Calculated properties

Calculations on amorphous Se$_{52}$As$_{39}$Te$_{9}$ with r²SCAN+rVV10 (remark: a learned potential made the glass) yield a mass density of 4.647 g cm⁻³, a Young's modulus (Y) of 17.2 GPa, a mean coordination number (MCN) of 2.41, a mean bond length of 2.465 Å and a formation energy per atom (E$_{form}$) of -0.0126 eV/atom.
With r²SCAN with HSE06's shift, we obtain for amorphous Al$_{0.54}$La$_{0.46}$O$_{0.78}$N$_{0.48}$ (remark: a learned potential made the glass) a theoretical Tauc optical gap of 3.55 eV and a real part of the refractive index at 633 nm of 2.120.
With r²SCAN with HSE06's shift, we obtain for amorphous Al$_{0.4}$Si$_{0.3}$Y$_{0.3}$O$_{1.37}$N$_{0.19}$ (remark: a learned potential made the glass) a theoretical Tauc optical gap of 5.58 eV and a real part of the refractive index at 633 nm of 1.773.
Calculations on amorphous SiO$_{2}$-SrO-P$_{2}$O$_{5}$ (28.4 mol% SrO and 5.3 mol% P$_{2}$O$_{5}$, balance SiO$_{2}$) with r²SCAN+rVV10 (remark: a learned potential made the glass) yield a mass density of 2.956 g cm⁻³, a Young's modulus (Y) of 58.9 GPa, a cation coordination number (mean) of 4.81, a mean bond length of 2.002 Å and a formation energy per atom (E$_{form}$) of -3.04 eV/atom.
Calculations on amorphous In$_{2}$O$_{3}$-SnO$_{2}$-ZrO$_{2}$-ZnO (25.6 mol% SnO$_{2}$, 15 mol% ZrO$_{2}$ and 9 mol% ZnO, balance In$_{2}$O$_{3}$) with r²SCAN+rVV10 (remark: a learned potential made the glass) yield a mass density of 6.634 g cm⁻³, a Young's modulus (Y) of 112 GPa, a cation coordination number (mean) of 5.71, a mean bond length of 2.135 Å and a formation energy per atom (E$_{form}$) of -1.97 eV/atom.
With r²SCAN with HSE06's shift, we obtain for amorphous Sn60In20W20 oxide (remark: a learned potential made the glass) a theoretical Tauc optical gap of 3.33 eV and a real part of the refractive index at 633 nm of 2.075.
With r²SCAN+rVV10, we obtain for amorphous Nb$_{2}$O$_{5}$/Al$_{2}$O$_{3}$-doped TeO$_{2}$ (9.9 mol% Nb$_{2}$O$_{5}$ and 6.4 mol% Al$_{2}$O$_{3}$) (remark: a learned potential made the glass) a mass density of 5.067 g cm⁻³, a Young's modulus (Y) of 50.7 GPa, a cation coordination number (mean) of 4.32, a mean bond length of 1.934 Å and a formation energy per atom (E$_{form}$) of -1.63 eV/atom.
Calculations on amorphous CaO-B$_{2}$O$_{3}$-Al$_{2}$O$_{3}$ (25.7 mol% B$_{2}$O$_{3}$ and 21.3 mol% Al$_{2}$O$_{3}$, balance CaO) with r²SCAN+rVV10 (remark: a learned potential made the glass) yield a mass density of 2.717 g cm⁻³, a Young's modulus (Y) of 68.6 GPa, a cation coordination number (mean) of 4.60, a mean bond length of 1.997 Å and a formation energy per atom (E$_{form}$) of -3.06 eV/atom.
Calculations on amorphous Ge$_{43}$Te$_{39}$Se$_{18}$ with r²SCAN with HSE06's shift (remark: a learned potential made the glass; this method failed a lab check: Tauc gap, between like materials) yield a theoretical Tauc optical gap of 0.513 eV.
With DFT-r2SCAN, we obtain for amorphous Co$_{81}$Ta$_{19}$ (remark: a learned potential made the glass) a mass density of 11.21 g cm⁻³, a mean coordination number (MCN) of 12.5, a mean bond length of 2.589 Å and a formation energy per atom (E$_{form}$) of 0.0632 eV/atom.
With r²SCAN with HSE06's shift, we obtain for amorphous Ge$_{42}$Te$_{37}$As$_{21}$ (remark: a learned potential made the glass; this method failed a lab check: Tauc gap, between like materials) a theoretical Tauc optical gap of 0.461 eV.
With r²SCAN with HSE06's shift, we obtain for amorphous Se$_{55}$Te$_{24}$Ge$_{21}$ (remark: a learned potential made the glass; this method failed a lab check: Tauc gap, between like materials) a theoretical Tauc optical gap of 1.25 eV.
Calculations on amorphous Co$_{0.6}$Ti$_{0.2}$B$_{0.2}$ with DFT-r2SCAN (remark: a learned potential made the glass) yield a mass density of 7.345 g cm⁻³, a mean coordination number (MCN) of 12.1, a mean bond length of 2.477 Å and a formation energy per atom (E$_{form}$) of -0.169 eV/atom.
With r²SCAN with HSE06's shift, we obtain for amorphous Si30Ge18Te36Se16 (remark: a learned potential made the glass; this method failed a lab check: Tauc gap, between like materials) a theoretical Tauc optical gap of 1.09 eV.
With DFT-HSE06, we obtain for amorphous Se$_{65.5}$As$_{22}$S$_{12.5}$ (remark: a learned potential made the glass) a theoretical electronic gap not counting tail states of 2.31 eV.
Calculations on amorphous Ge$_{30}$S$_{27}$Se$_{27}$Si$_{16}$ with DFT-r2SCAN (remark: a learned potential made the glass) yield a static dielectric constant ε$_{0}$ of 12.4.